{"formula": "SnGeBi4Te8", "case": "freestanding sheet", "xc": "HSE06@PBE", "remark": "doubtful", "electron affinity [eV]": 4.79}
{"formula": "strontium tin oxide (Sr3SnO4)", "case": "freestanding sheet", "xc": "HSE06", "remark": "doubtful", "electron affinity [eV]": 2.45}
{"formula": "W2MoS6", "case": "sheet", "xc": "PBEsol", "electron affinity [eV]": 3.96}
{"formula": "GaAsP2", "case": "freestanding sheet, uniaxial strain of +0.75% parallel to the shortest primitive vector", "xc": "PBE", "remark": "doubtful", "electron affinity [eV]": 5.22}
{"formula": "MoW2S3Se3", "case": "freestanding sheet", "xc": "PBEsol", "remark": "doubtful", "electron affinity [eV]": 3.77}
{"formula": "GaSBr", "case": "freestanding sheet, under an in-plane biaxial strain of +1%", "xc": "PBEsol", "electron affinity [eV]": 4.87}
{"formula": "SnTe", "case": "sheet", "xc": "PBE", "electron affinity [eV]": 3.40}
{"formula": "GeBi2Se2Te2", "case": "freestanding sheet", "xc": "optB88-vdW", "remark": "doubtful", "electron affinity [eV]": 4.61}